DFT results

Crystal	Space group	System	Theory	Remark	Result	measured
TiCrC2	No. 166	P at the C position, sublattice concentration 1/14	DFT (PBE)	doubtful	ΔV_atom/V_atom 3.971 %	-
PdSe2	Pa-3	(010) surface, 12.5 Å film	MACE-MPA-0 (machine-learned potential)	-	surface energy γ 0.2 J/m^2	-
Ge4SeS3	-	free-standing 2D crystal	PET-OMAD-S (machine-learned potential)	-	ΔE_mix vs. isostructural 2D GeSe and 2D GeS 5.218 meV atom⁻¹	-
InAuSb2	No. 160	-	LAK	-	DOS near EF (about ±0.4 eV) 0.623 states/eV per atom	-
NaLiY2Se4	No. 12	-	DFT (PBE)	doubtful	electron effective mass m* 0.46 m_0	-
rock-salt TiN	Fm-3m	(110) surface, 7.4 Å film	DFT (PBEsol)	-	surface energy γ 3.0 J/m^2	-
AuAg9InSn	No. 99	neutral Ag vacancy (next to 8 Ag and 4 Au), periodic cell with 24 atoms	DFT (PBEsol)	-	DOS near EF (about ±0.4 eV) 0.303 states/eV per atom	-
1T-hafnium disulphide	No. 164	neutral Li at an interstitial site, biaxially strained by -1% in the (0001) plane, supercell of 27 atoms, hafnium-rich	r2SCAN meta-GGA	doubtful: it includes the strain energy of another functional's geometry	defect formation energy -1.6 eV	-
Ga2AsSb	No. 156	neutral As self-interstitial, 36-atom host supercell, chemical potentials taken from the elemental phases	DFT (PBEsol)	-	defect formation energy 2.0 eV	-
Sb2SSeTe	R3m	sheet, 1 layer	DFT-LDA	-	electron effective mass m* 0.10 m_0	-
copper(II) telluride	-	free-standing 2D crystal	DFT (PBE)	-	DOS near EF (about ±0.4 eV) 0.371 states/eV per atom	-
SnSiO4	No. 65	F at the O position (3-fold site), sublattice concentration 1/16	SevenNet-0 (machine-learned potential)	-	ΔE_sub 0.8 eV	-
MgZnIn4S8	No. 216	-	PBEsol+D3(BJ)	-	theoretical bandgap energy 1.6 eV	-
GaAl3Sb4	No. 115	Sn at the Sb position (next to 2 Al and 2 Ga), sublattice concentration 1/16	DFT-LDA	-	theoretical largest Eg near the Fermi energy 0.639 eV; theoretical E_gap (HOMO-LUMO) 0.000 eV	-
TiMoFe2(110)	No. 123	thickness t = 8.3 Å	EAM (force field)	-	surface energy γ 2.0 J/m^2	-
rhombohedral graphite (C)	R-3m	-	rev-vdW-DF2	-	unit-cell parameter a 2.466 Å; unit-cell parameter c 9.975 Å	a = 2.46, c = 10.1 Å (graphite, rhombohedral (β), hexagonal axes)
Au4Ag	No. 166	-	MACE-MPA-0 (machine-learned potential)	without LO-TO splitting	top zone-centre optical mode 141 cm-1	-
2H-tin(IV) sulfide	-	free-standing 2D crystal, 1-layer	r2SCAN+D3(BJ)	-	theoretical bandgap energy 1.9 eV	SnS2 (P-3m1): band gap 2.27 eV (monolayer)
InGa2Al3As2P4	No. 1	-	MACE-MPA-0+D3(BJ) (machine-learned potential)	-	bulk modulus 88 GPa	-
gallium(II) selenide	-	free-standing 2D crystal	DFT (PBEsol)	-	CBM depth below vacuum 4.1 eV	-
silicon nitride	-	(0001)-cut slab, ca. 7 Å thick, outermost nitrogen exchanged for phosphorus	DFT (PBE)	-	CBM depth below vacuum 4.3 eV	-
Ta3NbN4	No. 35	neutral Nb antisite on the Ta site (site 1 of 2), periodic cell with 32 atoms	DFT (PBEsol)	-	theoretical E_gap (HOMO-LUMO) 0.000 eV	-
Y3ScIn4Al4N12	No. 156	neutral In vacancy (site 1 of 2), periodic cell with 24 atoms	DFT (PBEsol)	-	avg. 1NN radial relaxation around the defect (+ outward, − inward) 0.106 Å; largest host-atom relaxation distance 0.224 Å	-
Cu2SO4	Fddd	sheet, 2 layers	vdW-DF2	-	CBM depth below vacuum 4.3 eV	-